Computed values

According to DFT (r2SCAN), N2 Se3 Tb4 (C2/m, No. 12) (at T = 300 K) has a κL ∥ a (within one 100 nm grain) of 2.4 W/m-K, a b-axis lattice thermal conductivity of a single 100 nm grain of 4.9 W/m-K and a lattice thermal conductivity κL of an individual 100 nm crystallite along the c axis of 2.7 W/m-K. According to DFT (r2SCAN), Ge1 O5 Sr3 (P4/ncc, No. 130) (at T = 600 K) has a κL ∥ a (within one 100 nm grain) of 1.4 W/m-K, a b-axis lattice thermal conductivity of a single 100 nm grain of 1.4 W/m-K and a lattice thermal conductivity κL of an individual 100 nm crystallite along the c axis of 1.3 W/m-K.